Relaxed structures from a DFT study of the reaction BCl* → B* + Cl* (decomposition of an adsorbed fragment; the group's Cl moves to a surface Ge atom that is two bonds from its site) bridging the two atoms of one dimer (Ge and Ge) on otherwise clean Si(001)-2×1, with its top layer of Ge

They can include metastable forms, forms that only their symmetry keeps from distorting, and reference structures, such as a clean host or a free molecule. Many lattices were held, and may come from another functional. Learned potentials proposed many of the starting structures, and made any amorphous part.

A slab (1 B, 1 Cl, 16 Ge, 32 H and 96 Si atoms), relaxed in r2SCAN+rVV10 with the first 64 atoms held:
146
Lattice="15.3748 0 0 0 15.3748 0 0 0 25" pbc="T T F"
H 1.922 0.789 6
H 5.766 0.789 6
H 9.609 0.789 6
H 13.453 0.789 6
H 1.922 3.055 6
H 5.766 3.055 6
H 9.609 3.055 6
H 13.453 3.055 6
H 1.922 4.633 6
H 5.766 4.633 6
H 9.609 4.633 6
H 13.453 4.633 6
H 1.922 6.899 6
H 5.766 6.899 6
H 9.609 6.899 6
H 13.453 6.899 6
H 1.922 8.476 6
H 5.766 8.476 6
H 9.609 8.476 6
H 13.453 8.476 6
H 1.922 10.742 6
H 5.766 10.742 6
H 9.609 10.742 6
H 13.453 10.742 6
H 1.922 12.32 6
H 5.766 12.32 6
H 9.609 12.32 6
H 13.453 12.32 6
H 1.922 14.586 6
H 5.766 14.586 6
H 9.609 14.586 6
H 13.453 14.586 6
Si 1.922 1.922 6.968
Si 5.766 1.922 6.968
Si 9.609 1.922 6.968
Si 13.453 1.922 6.968
Si 1.922 5.766 6.968
Si 5.766 5.766 6.968
Si 9.609 5.766 6.968
Si 13.453 5.766 6.968
Si 1.922 9.609 6.968
Si 5.766 9.609 6.968
Si 9.609 9.609 6.968
Si 13.453 9.609 6.968
Si 1.922 13.453 6.968
Si 5.766 13.453 6.968
Si 9.609 13.453 6.968
Si 13.453 13.453 6.968
Si 0 1.922 8.327
Si 3.844 1.922 8.327
Si 7.687 1.922 8.327
Si 11.531 1.922 8.327
Si 0 5.766 8.327
Si 3.844 5.766 8.327
Si 7.687 5.766 8.327
Si 11.531 5.766 8.327
Si 0 9.609 8.327
Si 3.844 9.609 8.327
Si 7.687 9.609 8.327
Si 11.531 9.609 8.327
Si 0 13.453 8.327
Si 3.844 13.453 8.327
Si 7.687 13.453 8.327
Si 11.531 13.453 8.327
Si 3.871 -0.001 9.692
Si 7.647 0.001 9.695
Si 11.542 0.003 9.687
Si 15.327 0.002 9.683
Si 3.882 3.841 9.675
Si 7.677 3.843 9.682
Si 11.586 3.841 9.678
Si 15.351 3.846 9.688
Si 3.86 7.69 9.686
Si 7.636 7.687 9.672
Si 11.558 7.688 9.668
Si 15.336 7.687 9.673
Si 3.885 11.533 9.681
Si 7.663 11.529 9.683
Si 11.57 11.527 9.686
Si 15.354 11.529 9.69
Si 9.594 7.69 10.923
Si 1.936 3.847 10.962
Si 9.643 3.824 10.958
Si 1.901 7.69 10.963
Si 1.939 11.531 10.967
Si 9.618 11.537 10.967
Si 1.904 15.373 10.959
Si 9.595 15.364 10.988
Si 13.429 0.007 11.114
Si 5.779 3.824 11.095
Si 13.465 3.851 11.131
Si 5.751 7.702 11.116
Si 13.445 7.685 11.096
Si 13.461 11.531 11.122
Si 5.776 11.551 11.112
Si 5.757 15.362 11.139
Si 9.646 5.776 12.242
Si 1.923 1.922 12.291
Si 9.622 1.923 12.328
Si 1.907 5.77 12.299
Si 1.91 9.607 12.305
Si 9.581 9.581 12.279
Si 9.574 13.44 12.311
Si 1.925 13.455 12.301
Si 5.769 1.924 12.521
Si 13.451 1.924 12.521
Si 5.711 5.751 12.461
Si 13.428 5.787 12.515
Si 5.753 9.63 12.506
Si 13.448 9.594 12.499
Si 5.808 13.447 12.55
Si 13.461 13.46 12.505
Si 7.733 5.714 13.667
Si 11.428 9.481 13.741
Si 0.077 1.791 13.785
Si 7.76 1.778 13.818
Si 3.766 2.05 13.786
Si 11.471 2.083 13.828
Si 3.755 5.637 13.787
Si 11.419 5.842 13.798
Si 0.053 5.904 13.788
Si 0.057 9.477 13.794
Si 3.766 9.749 13.788
Si 7.737 9.839 13.785
Si 3.782 13.321 13.784
Si 7.81 13.415 13.839
Si 11.456 13.394 13.758
Si 0.075 13.584 13.788
Ge 8.597 7.758 14.459
Ge 10.541 0.039 14.65
Ge 8.723 3.784 14.638
Ge 0.925 3.85 14.59
Ge 2.91 7.697 14.587
B 10.619 7.681 14.611
Ge 0.924 11.53 14.602
Ge 2.911 15.368 14.594
Ge 10.73 11.434 14.99
Ge 0.528 0.001 15.405
Ge 3.309 3.844 15.4
Ge 11.093 3.968 15.382
Ge 0.517 7.689 15.417
Ge 3.313 11.538 15.407
Ge 8.202 11.574 15.419
Ge 8.164 15.314 15.365
Ge 12.29 7.736 15.61
Cl 11.901 11.312 16.874

A slab (1 B, 1 Cl, 16 Ge, 35 H and 96 Si atoms, net moment 1 μB), relaxed in r2SCAN+rVV10 with the first 64 atoms held:
149
Lattice="15.3748 0 0 0 15.3748 0 0 0 25" pbc="T T F"
H 1.922 0.789 6
H 5.766 0.789 6
H 9.609 0.789 6
H 13.453 0.789 6
H 1.922 3.055 6
H 5.766 3.055 6
H 9.609 3.055 6
H 13.453 3.055 6
H 1.922 4.633 6
H 5.766 4.633 6
H 9.609 4.633 6
H 13.453 4.633 6
H 1.922 6.899 6
H 5.766 6.899 6
H 9.609 6.899 6
H 13.453 6.899 6
H 1.922 8.476 6
H 5.766 8.476 6
H 9.609 8.476 6
H 13.453 8.476 6
H 1.922 10.742 6
H 5.766 10.742 6
H 9.609 10.742 6
H 13.453 10.742 6
H 1.922 12.32 6
H 5.766 12.32 6
H 9.609 12.32 6
H 13.453 12.32 6
H 1.922 14.586 6
H 5.766 14.586 6
H 9.609 14.586 6
H 13.453 14.586 6
Si 1.922 1.922 6.968
Si 5.766 1.922 6.968
Si 9.609 1.922 6.968
Si 13.453 1.922 6.968
Si 1.922 5.766 6.968
Si 5.766 5.766 6.968
Si 9.609 5.766 6.968
Si 13.453 5.766 6.968
Si 1.922 9.609 6.968
Si 5.766 9.609 6.968
Si 9.609 9.609 6.968
Si 13.453 9.609 6.968
Si 1.922 13.453 6.968
Si 5.766 13.453 6.968
Si 9.609 13.453 6.968
Si 13.453 13.453 6.968
Si 0 1.922 8.327
Si 3.844 1.922 8.327
Si 7.687 1.922 8.327
Si 11.531 1.922 8.327
Si 0 5.766 8.327
Si 3.844 5.766 8.327
Si 7.687 5.766 8.327
Si 11.531 5.766 8.327
Si 0 9.609 8.327
Si 3.844 9.609 8.327
Si 7.687 9.609 8.327
Si 11.531 9.609 8.327
Si 0 13.453 8.327
Si 3.844 13.453 8.327
Si 7.687 13.453 8.327
Si 11.531 13.453 8.327
Si 3.87 -0.001 9.687
Si 7.66 0.006 9.701
Si 11.549 0.002 9.685
Si 15.331 0.003 9.684
Si 3.888 3.843 9.683
Si 7.657 3.837 9.677
Si 11.57 3.841 9.679
Si 15.357 3.841 9.682
Si 3.856 7.69 9.68
Si 7.63 7.692 9.67
Si 11.546 7.687 9.672
Si 15.346 7.695 9.66
Si 3.896 11.53 9.686
Si 7.676 11.527 9.687
Si 11.58 11.531 9.683
Si 15.347 11.525 9.7
Si 9.616 3.816 10.949
Si 9.579 7.703 10.934
Si 1.908 -0.001 10.96
Si 9.617 0.007 11
Si 1.937 3.845 10.962
Si 1.901 7.69 10.96
Si 1.943 11.531 10.964
Si 9.639 11.519 10.965
Si 13.43 0.005 11.117
Si 5.778 3.842 11.121
Si 13.464 3.842 11.108
Si 5.739 7.697 11.108
Si 13.459 7.711 11.065
Si 5.793 11.528 11.125
Si 13.451 11.507 11.148
Si 5.756 15.371 11.129
Si 9.476 5.753 12.208
Si 1.926 1.921 12.294
Si 9.605 1.942 12.348
Si 1.896 5.768 12.295
Si 1.922 9.609 12.3
Si 9.628 9.599 12.287
Si 9.584 13.44 12.293
Si 1.923 13.454 12.298
Si 13.475 5.798 12.436
Si 5.772 1.921 12.525
Si 13.467 1.93 12.524
Si 5.72 5.78 12.496
Si 5.779 9.6 12.522
Si 13.42 9.566 12.548
Si 5.787 13.449 12.528
Si 13.465 13.456 12.51
Si 11.395 5.993 13.508
Si 7.714 5.804 13.74
Si 0.085 1.789 13.79
Si 7.767 1.829 13.813
Si 11.488 2.027 13.848
Si 3.77 2.058 13.789
Si 3.74 5.644 13.781
Si 0.043 5.905 13.79
Si 11.412 9.339 13.841
Si 0.067 9.468 13.784
Si 7.806 9.585 13.756
Si 3.776 9.741 13.788
Si 3.777 13.327 13.782
Si 11.453 13.388 13.755
Si 7.791 13.513 13.807
Si 0.078 13.58 13.794
Ge 2.915 0.002 14.595
Ge 0.917 3.854 14.592
B 10.76 7.588 14.649
Ge 2.894 7.698 14.598
Ge 0.927 11.52 14.596
Ge 10.482 0.006 14.686
Ge 10.735 4.07 14.931
Ge 8.639 7.666 14.922
Ge 8.262 3.856 14.97
Ge 10.812 11.396 14.978
Ge 8.314 11.528 15.025
Ge 3.304 3.854 15.401
Ge 0.51 7.689 15.41
Ge 3.314 11.536 15.394
Ge 0.533 15.372 15.409
Ge 8.108 15.36 15.381
H 13.134 6.028 15.812
Ge 11.579 6.155 16.033
H 8.214 7.648 16.401
H 7.818 11.501 16.478
Cl 11.686 11.513 16.99

A slab (1 B, 1 Cl, 16 Ge, 32 H and 96 Si atoms), relaxed in r2SCAN+rVV10 with the first 64 atoms held:
146
Lattice="15.3748 0 0 0 15.3748 0 0 0 25" pbc="T T F"
H 1.922 0.789 6
H 5.766 0.789 6
H 9.609 0.789 6
H 13.453 0.789 6
H 1.922 3.055 6
H 5.766 3.055 6
H 9.609 3.055 6
H 13.453 3.055 6
H 1.922 4.633 6
H 5.766 4.633 6
H 9.609 4.633 6
H 13.453 4.633 6
H 1.922 6.899 6
H 5.766 6.899 6
H 9.609 6.899 6
H 13.453 6.899 6
H 1.922 8.476 6
H 5.766 8.476 6
H 9.609 8.476 6
H 13.453 8.476 6
H 1.922 10.742 6
H 5.766 10.742 6
H 9.609 10.742 6
H 13.453 10.742 6
H 1.922 12.32 6
H 5.766 12.32 6
H 9.609 12.32 6
H 13.453 12.32 6
H 1.922 14.586 6
H 5.766 14.586 6
H 9.609 14.586 6
H 13.453 14.586 6
Si 1.922 1.922 6.968
Si 5.766 1.922 6.968
Si 9.609 1.922 6.968
Si 13.453 1.922 6.968
Si 1.922 5.766 6.968
Si 5.766 5.766 6.968
Si 9.609 5.766 6.968
Si 13.453 5.766 6.968
Si 1.922 9.609 6.968
Si 5.766 9.609 6.968
Si 9.609 9.609 6.968
Si 13.453 9.609 6.968
Si 1.922 13.453 6.968
Si 5.766 13.453 6.968
Si 9.609 13.453 6.968
Si 13.453 13.453 6.968
Si 0 1.922 8.327
Si 3.844 1.922 8.327
Si 7.687 1.922 8.327
Si 11.531 1.922 8.327
Si 0 5.766 8.327
Si 3.844 5.766 8.327
Si 7.687 5.766 8.327
Si 11.531 5.766 8.327
Si 0 9.609 8.327
Si 3.844 9.609 8.327
Si 7.687 9.609 8.327
Si 11.531 9.609 8.327
Si 0 13.453 8.327
Si 3.844 13.453 8.327
Si 7.687 13.453 8.327
Si 11.531 13.453 8.327
Si 7.667 0.003 9.701
Si 11.555 0.001 9.687
Si 15.328 0.002 9.684
Si 3.875 3.843 9.675
Si 7.641 3.84 9.665
Si 11.567 3.844 9.681
Si 15.347 3.842 9.683
Si 3.87 7.689 9.688
Si 7.636 7.692 9.67
Si 11.553 7.684 9.672
Si 15.349 7.693 9.663
Si 3.885 11.528 9.682
Si 7.663 11.529 9.682
Si 11.57 11.532 9.693
Si 15.338 11.528 9.702
Si 3.874 15.373 9.691
Si 9.593 3.807 10.929
Si 9.587 7.707 10.931
Si 1.93 3.842 10.959
Si 1.909 7.692 10.96
Si 1.936 11.531 10.962
Si 9.612 11.547 10.966
Si 1.907 15.371 10.958
Si 9.621 15.372 10.998
Si 13.436 0.001 11.125
Si 5.763 3.838 11.103
Si 13.459 3.832 11.118
Si 5.761 7.696 11.125
Si 13.463 7.713 11.074
Si 5.779 11.523 11.116
Si 5.769 15.363 11.13
Si 13.446 11.525 11.157
Si 9.494 5.748 12.198
Si 1.919 1.919 12.291
Si 9.617 1.939 12.321
Si 1.916 5.767 12.287
Si 1.927 9.61 12.301
Si 9.646 9.609 12.28
Si 1.921 13.453 12.299
Si 9.636 13.451 12.327
Si 13.515 5.792 12.445
Si 5.769 1.922 12.505
Si 13.443 1.93 12.537
Si 5.751 5.764 12.495
Si 5.792 9.605 12.536
Si 13.43 9.578 12.542
Si 5.787 13.436 12.523
Si 13.432 13.463 12.539
Si 11.426 5.994 13.505
Si 0.075 1.781 13.789
Si 11.441 1.863 13.826
Si 3.771 2.049 13.776
Si 7.764 2.028 13.786
Si 3.761 5.636 13.776
Si 7.726 5.572 13.794
Si 0.082 5.901 13.797
Si 11.42 9.441 13.826
Si 0.073 9.474 13.786
Si 3.781 9.746 13.792
Si 7.821 9.752 13.789
Si 3.778 13.317 13.782
Si 7.78 13.27 13.808
Si 11.44 13.52 13.819
Si 0.068 13.583 13.786
Ge 8.674 7.63 14.475
Ge 0.936 3.836 14.59
B 10.823 7.642 14.558
Ge 2.918 7.693 14.593
Ge 0.924 11.529 14.598
Ge 8.634 15.341 14.587
Ge 2.914 15.369 14.591
Ge 10.661 4.014 14.756
Ge 10.811 11.484 14.996
Ge 11.001 0.006 15.398
Ge 3.32 3.842 15.39
Ge 8.148 3.834 15.437
Ge 0.539 7.694 15.409
Ge 3.313 11.535 15.403
Ge 8.273 11.498 15.445
Ge 0.53 15.367 15.408
Ge 11.095 6.196 16.036
Cl 11.873 11.482 16.935

A slab (1 B, 1 Cl, 16 Ge, 32 H and 96 Si atoms), relaxed in r2SCAN+rVV10 with the first 64 atoms held:
146
Lattice="15.3748 0 0 0 15.3748 0 0 0 25" pbc="T T F"
H 1.922 0.789 6
H 5.766 0.789 6
H 9.609 0.789 6
H 13.453 0.789 6
H 1.922 3.055 6
H 5.766 3.055 6
H 9.609 3.055 6
H 13.453 3.055 6
H 1.922 4.633 6
H 5.766 4.633 6
H 9.609 4.633 6
H 13.453 4.633 6
H 1.922 6.899 6
H 5.766 6.899 6
H 9.609 6.899 6
H 13.453 6.899 6
H 1.922 8.476 6
H 5.766 8.476 6
H 9.609 8.476 6
H 13.453 8.476 6
H 1.922 10.742 6
H 5.766 10.742 6
H 9.609 10.742 6
H 13.453 10.742 6
H 1.922 12.32 6
H 5.766 12.32 6
H 9.609 12.32 6
H 13.453 12.32 6
H 1.922 14.586 6
H 5.766 14.586 6
H 9.609 14.586 6
H 13.453 14.586 6
Si 1.922 1.922 6.968
Si 5.766 1.922 6.968
Si 9.609 1.922 6.968
Si 13.453 1.922 6.968
Si 1.922 5.766 6.968
Si 5.766 5.766 6.968
Si 9.609 5.766 6.968
Si 13.453 5.766 6.968
Si 1.922 9.609 6.968
Si 5.766 9.609 6.968
Si 9.609 9.609 6.968
Si 13.453 9.609 6.968
Si 1.922 13.453 6.968
Si 5.766 13.453 6.968
Si 9.609 13.453 6.968
Si 13.453 13.453 6.968
Si 0 1.922 8.327
Si 3.844 1.922 8.327
Si 7.687 1.922 8.327
Si 11.531 1.922 8.327
Si 0 5.766 8.327
Si 3.844 5.766 8.327
Si 7.687 5.766 8.327
Si 11.531 5.766 8.327
Si 0 9.609 8.327
Si 3.844 9.609 8.327
Si 7.687 9.609 8.327
Si 11.531 9.609 8.327
Si 0 13.453 8.327
Si 3.844 13.453 8.327
Si 7.687 13.453 8.327
Si 11.531 13.453 8.327
Si 7.659 0.005 9.703
Si 11.543 0.003 9.689
Si 15.327 0.003 9.685
Si 3.883 3.842 9.677
Si 7.656 3.838 9.673
Si 11.577 3.842 9.675
Si 15.358 3.84 9.677
Si 3.864 7.693 9.682
Si 7.639 7.692 9.673
Si 11.552 7.687 9.671
Si 15.349 7.696 9.66
Si 3.891 11.53 9.684
Si 7.665 11.526 9.686
Si 11.571 11.525 9.69
Si 15.345 11.527 9.698
Si 3.871 15.373 9.688
Si 9.618 3.795 10.934
Si 9.59 7.702 10.937
Si 1.935 3.844 10.959
Si 1.907 7.694 10.959
Si 1.941 11.532 10.962
Si 9.62 11.517 10.968
Si 1.906 15.372 10.957
Si 9.609 15.362 11.008
Si 13.426 0.004 11.118
Si 5.773 3.833 11.108
Si 13.47 3.84 11.104
Si 5.75 7.713 11.113
Si 13.464 7.721 11.068
Si 5.781 11.535 11.124
Si 13.452 11.516 11.145
Si 5.757 15.358 11.132
Si 9.513 5.736 12.19
Si 1.923 1.92 12.288
Si 9.607 1.936 12.342
Si 1.902 5.769 12.287
Si 1.925 9.611 12.3
Si 9.64 9.586 12.314
Si 9.574 13.424 12.309
Si 1.925 13.455 12.299
Si 13.5 5.798 12.426
Si 5.763 1.916 12.514
Si 13.464 1.933 12.523
Si 5.704 5.78 12.465
Si 5.784 9.614 12.535
Si 13.431 9.583 12.545
Si 5.805 13.443 12.543
Si 13.455 13.458 12.515
Si 11.429 5.993 13.501
Si 7.699 5.735 13.705
Si 0.084 1.787 13.788
Si 7.758 1.82 13.794
Si 3.765 2.049 13.781
Si 11.483 2.041 13.844
Si 3.742 5.644 13.777
Si 0.06 5.906 13.788
Si 11.436 9.411 13.847
Si 0.073 9.476 13.785
Si 3.776 9.748 13.793
Si 7.789 9.796 13.814
Si 3.784 13.322 13.782
Si 7.802 13.384 13.833
Si 11.444 13.375 13.761
Si 0.076 13.581 13.789
Ge 8.714 7.723 14.5
Ge 0.923 3.849 14.589
B 10.81 7.623 14.575
Ge 2.9 7.701 14.597
Ge 0.931 11.527 14.601
Ge 2.912 15.368 14.594
Ge 10.487 0.006 14.666
Ge 10.739 4.093 14.929
Ge 8.238 3.834 15.011
Ge 10.726 11.424 15.028
Ge 8.119 15.324 15.304
Ge 3.311 3.848 15.391
Ge 0.515 7.692 15.409
Ge 3.319 11.539 15.402
Ge 8.199 11.56 15.425
Ge 0.528 15.37 15.407
Ge 11.591 6.218 16.014
Cl 11.82 11.521 16.947
